Computed values

Compound & System & Functional & Remark & Molecular ΔE$_{ads}$ (negative for binding) [eV] \\
\hline
clean (100)-oriented TiN surface & MoCl5 adsorbed on a full inhibitor layer of pyridine (bound by pyridine → C5H4N* + ½ H2; 4.5 per nm²), less one molecule per cell,, A = 1.78 nm² per cell & r²SCAN+rVV10 & not checked against measurements & -3.55 \\
a-HfO$_{2}$ with an OH site density of 6.7 sites/nm² & tetrakis(dimethylamido)hafnium adsorbed on a full inhibitor layer of butylphosphonic acid (bound by BuPO3H2 + OH* → PC4H10O3* + H2O; 3.3 per nm²), A = 1.19 nm² per cell & optB88-vdW//r²SCAN+rVV10 & not checked against measurements; one patch of a glass that a learned potential made & -1.05 \\